Calculated properties

Task: estimate the DFT (PBEsol) result for MoN₂W (No. 156).
Answer: lattice constant a 2.904 Å, lattice constant c 6.311 Å, density 11.09 g/cm³, mean distance to the nearest neighbour 1.978 Å, shortest distance from N to its first shell of neighbours 1.968 Å and longest distance from N to its first shell of neighbours 2.056 Å

Task: estimate the PBEsol+U result for a 2D sheet of manganese difluoride.
Answer: lowest optical phonon at the zone centre (negative if imaginary) 258.7 cm⁻¹

Q: What does DFT (r2SCAN) give for wurtzite SiGe (P63mc) (-3.6% uniaxial strain along [0001])?
A: The volume is 20.7 Å³ per atom.

Q: What does DFT (r2SCAN) give for Al₂As₅B₂In₄Sb₃ (No. 38) (shear strain of +1.12% between the [100] and [010] directions)?
A: The mean distance to the nearest neighbour is 2.381 Å, the shortest distance from Al to its first shell of neighbours is 2.449 Å and the longest distance from Al to its first shell of neighbours is 2.619 Å.